First-principles data

Formula  Space group  System  Theory  Result
NpNa5O6  #12  +1.5% biaxial strain in the (100) plane  SOGGA11  calculated smallest direct gap 1.385 eV
MgHg3S4  R3m  -  mBJ  calculated smallest direct gap 1.091 eV
Cs3SeO4F  #140  -  HSE06 hybrid DFT  calculated smallest direct gap 6.168 eV
Rb2AuRhF6  Fm-3m  on the lattice of Rb2AgRhF6  HSE06 hybrid DFT  calculated smallest direct gap 2.972 eV; hole mass (harmonic mean over directions) 1.050 m_e
GaAl4P3As2  #8  -  evGW0@r²SCAN  calculated smallest direct gap 1.925 eV
Cd5SrP4  #164  -  HSE06 hybrid DFT  calculated smallest direct gap 0.969 eV
Al3Ga3Sb2PAs3  #8  -1.5% uniaxial strain along [100]  HSE06 hybrid DFT  calculated smallest direct gap 1.748 eV; hole mass (harmonic mean over directions) 0.195 m_e; energy relative to the unstrained cell 1.987 meV/atom; uniaxial stress, positive in tension -1.692 GPa
Al10MgO16  #160  -  WC  calculated smallest direct gap 4.720 eV
C5H5NSe3  P-1  -  HSE06+D3(BJ)  calculated smallest direct gap 1.793 eV
Zr2SrBaO6  #38  -  WC  calculated smallest direct gap 3.425 eV
C18H8N4O2  C2/m  at 0.5 GPa  HSE06+D3  calculated smallest direct gap 2.834 eV
Zn5MgS4Se2  #156  at 1 GPa  evGW0@PBEsol  calculated smallest direct gap 2.943 eV